First-principles data

| formula | system | theory | remark | isotropic ¹¹⁵In hyperfine coupling [MHz] | principal ¹¹⁵In hyperfine value (smallest in size) [MHz] | principal ¹¹⁵In hyperfine value (middle in size) [MHz] | principal ¹¹⁵In hyperfine value (largest in size) [MHz] |
|---|---|---|---|---|---|---|---|
| non-crystalline In–Ga–Zn oxide with [In]:[Ga]:[Zn] = 2:1:2 | In atom (neighbours O at 2.07, 2.11, 2.21, 2.27, 2.35 and 2.58 Å; nearest metal Zn at 3.04 Å; 5.05 Å from the defect) at an O vacancy holding one H (charge 0; as H on metal; the missing O was bonded to 1 In, 1 Ga and 1 Zn; nearest metals Ga at 1.8 Å, Zn at 1.9 Å, In at 2.7 Å, Zn at 3.0 Å and Zn at 3.3 Å) | HSE06 on r2SCAN geometries | not checked against measurements; a learned potential made the glass; it may ionize in a larger cell; this method's Ga and In couplings were 30 to 70% too small in two measured radicals; the isotropic part lacks core polarization; this form is never the stable one in HSE06 | 84.0 | 81.0 | 81.0 | 89.0 |
| amorphous In-Zn-O with In:Zn = 1:1 | In atom (neighbours O at 2.10, 2.16, 2.17, 2.20, 2.25 and 2.39 Å; nearest metal In at 3.01 Å; 2.65 Å from the defect) at interstitial H (charge 0; as H on metal; nearest metals Zn at 1.7 Å, In at 2.2 Å, Zn at 2.3 Å, In at 2.6 Å and Zn at 2.9 Å) | HSE06 on r2SCAN geometries | a learned potential made the glass; the structure isn't a minimum in HSE06; this method's Ga and In couplings were 30 to 70% too small in two measured radicals; the isotropic part lacks core polarization; this form is never the stable one in HSE06 | -82.5 | -80.1 | -81.7 | -85.7 |
| non-crystalline In–Ga–Zn oxide with [In]:[Ga]:[Zn] = 1:2:1 | In atom (neighbours O at 2.08, 2.13, 2.14, 2.18 and 2.20 Å; H at 2.09 Å; nearest metal Ga at 2.91 Å; 2.09 Å from the defect) at an O vacancy holding two H (charge +1; as H2; the missing O was bonded to 2 In, 1 Ga and 1 Zn; nearest metals Zn at 2.3 Å, In at 2.3 Å, In at 2.5 Å, Ga at 2.5 Å and In at 3.3 Å) | HSE06 on r2SCAN geometries | not checked against measurements; a learned potential made the glass; this method's Ga and In couplings were 30 to 70% too small in two measured radicals; the isotropic part lacks core polarization; this form is never the stable one in HSE06 | 421 | 388 | 389 | 487 |
| non-crystalline In–Ga–Zn oxide with [In]:[Ga]:[Zn] = 2:1:3 | In atom (neighbours O at 2.08, 2.14, 2.19, 2.21, 2.31 and 2.41 Å; nearest metal Zn at 2.99 Å; 4.99 Å from the defect) at an O vacancy (charge +1; the missing O was bonded to 2 In, 1 Ga and 1 Zn; nearest metals In at 1.9 Å, Zn at 2.2 Å, Ga at 2.3 Å, In at 2.8 Å and Zn at 3.7 Å) | LAK on r2SCAN geometries | not checked against measurements; a learned potential made the glass; the isotropic part lacks core polarization; this form is never the stable one in HSE06 | 121 | 117 | 117 | 129 |
| amorphous In-Ga-Zn oxide (In:Ga:Zn = 4:2:3) | In atom (neighbours O at 2.09, 2.11, 2.15, 2.17 and 2.23 Å; nearest metal Ga at 3.09 Å; 3.63 Å from the defect) at interstitial H (charge 0; as H on metal; nearest metals Zn at 1.7 Å, In at 2.4 Å, Zn at 3.0 Å, In at 3.2 Å and Zn at 3.2 Å) | DFT (r2SCAN) | a learned potential made the glass; the structure isn't a minimum in HSE06; this method's Ga and In couplings were 30 to 70% too small in two measured radicals; the isotropic part lacks core polarization; this form is never the stable one in HSE06 | -40.7 | -38.3 | -41.6 | -42.3 |
| InGaZnO4 (amorphous, low density, 4.75 g/cm³) | In atom (neighbours O at 2.11, 2.11 and 2.14 Å; nearest metal Zn at 3.33 Å; 2.36 Å from the defect) with the most spin in its sphere at an O vacancy (charge +1; the missing O was bonded to 1 In, 1 Ga and 2 Zn; nearest metals Zn at 2.1 Å, Ga at 2.2 Å, In at 2.4 Å, Zn at 2.9 Å and Zn at 2.9 Å) | DFT (r2SCAN) | not checked against measurements; a learned potential made the glass; this method's Ga and In couplings were 30 to 70% too small in two measured radicals; the isotropic part lacks core polarization; this form is never the stable one in HSE06 | 6658 | 6564 | 6567 | 6843 |
| amorphous In-Ga-O with In:Ga = 1:1 | In atom (neighbours O at 2.04, 2.05, 2.11 and 2.14 Å; nearest metal Ga at 3.37 Å; 4.79 Å from the defect) at an O vacancy (charge +1; the missing O was bonded to 3 Ga; nearest metals Ga at 1.9 Å, Ga at 2.2 Å, Ga at 2.2 Å, Ga at 3.3 Å and In at 3.3 Å) | DFT (r2SCAN) | not checked against measurements; a learned potential made the glass; it may ionize in a larger cell; this method's Ga and In couplings were 30 to 70% too small in two measured radicals; the isotropic part lacks core polarization; this form is never the stable one in HSE06 | 195 | 192 | 193 | 201 |
| non-crystalline In–Ga–Zn oxide with [In]:[Ga]:[Zn] = 2:1:1 | In atom (neighbours O at 2.08, 2.08, 2.18, 2.18 and 2.55 Å; nearest metal Zn at 3.18 Å; 4.01 Å from the defect) at an O vacancy (charge +1; the missing O was bonded to 3 In and 1 Ga; nearest metals In at 1.9 Å, In at 2.0 Å, Ga at 2.4 Å, In at 2.8 Å and Zn at 3.3 Å) | HSE06 on r2SCAN geometries | not checked against measurements; a learned potential made the glass; it may ionize in a larger cell; this method's Ga and In couplings were 30 to 70% too small in two measured radicals; the isotropic part lacks core polarization; this form is never the stable one in HSE06 | 88.0 | 86.0 | 86.0 | 91.0 |